{"formula": "Sr4Hf3O10", "sg": "I4/mmm", "xc": "DFT (PBE)", "K_0 [GPa]": 140}
{"formula": "SnGe₂SiO₈", "sg": "Imm2, no. 44", "xc": "SCAN", "m_h* (harmonic average over directions) [mₑ]": 1.345}
{"formula": "MoAs", "sg": "I4₁md, no. 109", "xc": "DFT (r2SCAN)", "formation energy from the elements [eV per atom]": -0.24}
{"formula": "CdIn₂GeO₆", "sg": "P6̄m2, no. 187", "xc": "MACE-MPA-0 (machine-learned potential)", "K_0 [GPa]": 81}
{"formula": "NaCd", "sg": "Pmmn", "case": "+2.4% uniaxial strain along [100]", "xc": "MACE-MPA-0 (machine-learned potential)", "remark": "doubtful: it relaxed to a cell whose proportions differ from the given one's by over 8%", "V/N [Å³ per atom]": 26.5}
{"formula": "PbCdSSe", "sg": "R3m, no. 160", "xc": "revTPSS", "formation energy from the elements [eV per atom]": -0.53}
{"formula": "MoTi₂Al", "sg": "Fm3̄m, no. 225", "xc": "EAM (force field)", "K_0 [GPa]": 117}
{"formula": "Na₃SbS₃", "sg": "R3c, no. 161", "case": "at 6 GPa", "xc": "PBE+D3(BJ)", "calculated electronic band gap [eV]": 2.21}
{"formula": "cubic perovskite KNbO₃", "case": "+2.4% uniaxial strain along [111]", "xc": "DFT-LDA", "calculated electronic band gap [eV]": 1.36}
{"formula": "CoNi2Si6", "sg": "Immm", "case": "+2% uniaxial strain along [010]", "xc": "GFN1-xTB (tight binding)", "energy relative to the unstrained structure [meV per atom]": 0.551, "uniaxial stress (tension positive) [GPa]": 0.564}
{"formula": "BiSc2F9", "sg": "Cmmm", "xc": "DFT (PBE)", "remark": "doubtful", "electron effective mass m* [mₑ]": 0.62}
{"formula": "ScInAlN₃", "sg": "P3m1, no. 156", "case": "-4.5% uniaxial strain along [1-100]", "xc": "DFT-LDA", "calculated electronic band gap [eV]": 1.28}